At the r²SCAN+rVV10 level, La<sub>5</sub>Mo<sub>2</sub>O<sub>12</sub> (C2/m, #12) shows a ρ of 6.22 g/cm^3, an energy relative to competing phases of -4 meV/atom and an atomisation energy per atom of 6.85 eV/atom. At the r2SCAN meta-GGA level, Hf15TaC8N8 (P1) shows a ρ of 13.29 g/cm^3, an energy relative to competing phases of 16 meV/atom, an atomisation energy per atom of 7.85 eV/atom and a density of states at the Fermi level of 0.22 per eV per atom. At the r²SCAN+rVV10 level, LiAuI<sub>4</sub> (P2<sub>1</sub>/c, #14) shows a ρ of 5.93 g/cm^3, an energy relative to competing phases of -16 meV/atom and an atomisation energy per atom of 2.38 eV/atom. According to r2SCAN meta-GGA, Ga<sub>2</sub>Ge<sub>2</sub>O<sub>7</sub> (C2/c, #15) has a ρ of 4.96 g/cm^3, an energy relative to competing phases of 44 meV/atom and an atomisation energy per atom of 4.89 eV/atom. At the r²SCAN+rVV10 level, RbBa<sub>2</sub>Sb<sub>5</sub> (Cmc2<sub>1</sub>, #36) shows a ρ of 5.33 g/cm^3, an energy relative to competing phases of 12 meV/atom and an atomisation energy per atom of 3.21 eV/atom. At the r2SCAN meta-GGA level, LaRh<sub>2</sub>Ge<sub>2</sub> (I4/mmm, #139) shows a ρ of 8.71 g/cm^3, an energy relative to competing phases of -48 meV/atom, an atomisation energy per atom of 5.48 eV/atom and a density of states at the Fermi level of 0.49 per eV per atom. At the r2SCAN meta-GGA level, MgIr<sub>2</sub>O<sub>6</sub> (P-31m, #162) shows a ρ of 8.40 g/cm^3, an energy relative to competing phases of 111 meV/atom and an atomisation energy per atom of 4.90 eV/atom. According to r2SCAN meta-GGA, Hf<sub>2</sub>GaC (P6<sub>3</sub>/mmc, #194) has a ρ of 11.24 g/cm^3, an energy relative to competing phases of 20 meV/atom, an atomisation energy per atom of 6.69 eV/atom and a density of states at the Fermi level of 0.25 per eV per atom. At the r2SCAN meta-GGA level, ScTa3O9 (C2/c) shows a ρ of 5.21 g/cm^3, an energy relative to competing phases of 210 meV/atom and an atomisation energy per atom of 7.17 eV/atom. At the r²SCAN+rVV10 level, ZrWO<sub>4</sub> (I4<sub>1</sub>/amd, #141) shows a ρ of 8.98 g/cm^3, an energy relative to competing phases of 193 meV/atom and an atomisation energy per atom of 7.08 eV/atom. At the r²SCAN+rVV10 level, Ba<sub>2</sub>CuZn (P6<sub>3</sub>/mmc, #194) shows a ρ of 4.54 g/cm^3, an energy relative to competing phases of 15 meV/atom, an atomisation energy per atom of 2.66 eV/atom and a density of states at the Fermi level of 0.89 per eV per atom. At the r2SCAN meta-GGA level, ZrTi<sub>5</sub>N<sub>6</sub> (C2/m, #12) shows a ρ of 5.77 g/cm^3, an energy relative to competing phases of 39 meV/atom, an atomisation energy per atom of 6.72 eV/atom and a density of states at the Fermi level of 0.39 per eV per atom. At the r2SCAN meta-GGA level, Mg3Rh4As (I4/mmm) shows a ρ of 8.14 g/cm^3, an energy relative to competing phases of 3 meV/atom, an atomisation energy per atom of 4.31 eV/atom and a density of states at the Fermi level of 0.20 per eV per atom. According to r2SCAN meta-GGA, TiTaC (P3m1, #156) has a ρ of 9.94 g/cm^3, an energy relative to competing phases of 52 meV/atom, an atomisation energy per atom of 7.41 eV/atom and a density of states at the Fermi level of 0.65 per eV per atom. At the GGA-PBEsol level, CeMgSn (Pnma) shows a ρ of 6.01 g/cm^3, an energy relative to competing phases of 34 meV/atom and a density of states at the Fermi level of 2.97 per eV per atom. According to GGA-PBEsol, CuCdVO4 (Cmcm) has a ρ of 5.61 g/cm^3. According to GGA-PBEsol, Sc2RuSi2 (C2/m) has a ρ of 4.89 g/cm^3, an energy relative to competing phases of 13 meV/atom and a density of states at the Fermi level of 0.65 per eV per atom. At the r²SCAN+rVV10 level, ordered In<sub>0.5</sub>Ga<sub>0.5</sub>Se<sub>0.5</sub>S<sub>0.5</sub> (P-3m1, #164) shows a ρ of 4.81 g/cm^3, an energy relative to competing phases of 41 meV/atom and an atomisation energy per atom of 3.54 eV/atom. According to r²SCAN+U, double perovskite Ba<sub>2</sub>MgMoO<sub>6</sub> has a ρ of 6.14 g/cm^3 and an energy relative to competing phases of -39 meV/atom. According to BEEF-vdW, Sc<sub>3</sub>Ni<sub>2</sub>In<sub>4</sub> (P-6, #174) has a ρ of 6.60 g/cm^3, an energy relative to competing phases of -7 meV/atom and a density of states at the Fermi level of 0.32 per eV per atom. According to r²SCAN+rVV10, Cs<sub>4</sub>BaCl<sub>6</sub> (R-3c, #167) has a ρ of 3.45 g/cm^3, an energy relative to competing phases of 48 meV/atom and an atomisation energy per atom of 3.68 eV/atom. At the r²SCAN+rVV10 level, ordered Mg<sub>0.2</sub>Hg<sub>0.8</sub>O (I-4m2, #119) shows a ρ of 9.39 g/cm^3, an energy relative to competing phases of 193 meV/atom, an atomisation energy per atom of 2.67 eV/atom and a density of states at the Fermi level of 0.06 per eV per atom. According to r2SCAN meta-GGA, Co5Ir3 (C2/c) has a ρ of 14.76 g/cm^3, an energy relative to competing phases of 34 meV/atom, an atomisation energy per atom of 5.59 eV/atom and a density of states at the Fermi level of 0.90 per eV per atom. At the r²SCAN+rVV10 level, Ba12PtAu6 (R-3) shows a ρ of 6.26 g/cm^3, an energy relative to competing phases of 35 meV/atom, an atomisation energy per atom of 3.51 eV/atom and a density of states at the Fermi level of 0.78 per eV per atom. At the r²SCAN+rVV10 level, Y<sub>3</sub>Te<sub>2</sub> (C2/m, #12) shows a ρ of 5.59 g/cm^3, an energy relative to competing phases of 140 meV/atom, an atomisation energy per atom of 4.75 eV/atom and a density of states at the Fermi level of 0.59 per eV per atom. At the r2SCAN meta-GGA level, Ba<sub>6</sub>Sc<sub>2</sub>Al<sub>4</sub>O<sub>15</sub> (Cc, #9) shows a ρ of 5.29 g/cm^3, an energy relative to competing phases of 90 meV/atom and an atomisation energy per atom of 6.09 eV/atom. At the r²SCAN+U level, Nd<sub>4</sub>NiMn<sub>3</sub>O<sub>12</sub> (P-1, #2) shows a ρ of 7.04 g/cm^3 and an energy relative to competing phases of 3 meV/atom. At the r²SCAN+rVV10 level, Hg<sub>8</sub>Zn<sub>3</sub>NiTe<sub>12</sub> (P1, #1) shows a ρ of 7.35 g/cm^3, an energy relative to competing phases of 29 meV/atom and an atomisation energy per atom of 2.14 eV/atom. At the r²SCAN+rVV10 level, Pr<sub>7</sub>UN<sub>8</sub> (Fm-3m, #225) shows a ρ of 8.15 g/cm^3, an energy relative to competing phases of 23 meV/atom and a density of states at the Fermi level of 0.28 per eV per atom. According to r²SCAN+rVV10, KCuTiTe<sub>3</sub> (Cmcm, #63) has a ρ of 5.41 g/cm^3, an energy relative to competing phases of 31 meV/atom, an atomisation energy per atom of 3.70 eV/atom and a density of states at the Fermi level of 0.10 per eV per atom. According to r2SCAN meta-GGA, Mn<sub>3</sub>ZnN antiperovskite has a ρ of 6.59 g/cm^3, an energy relative to competing phases of -19 meV/atom and a density of states at the Fermi level of 0.54 per eV per atom. At the r²SCAN+rVV10 level, ZrGeTe4 (Cmc21) shows a ρ of 6.23 g/cm^3, an energy relative to competing phases of -25 meV/atom and an atomisation energy per atom of 3.94 eV/atom.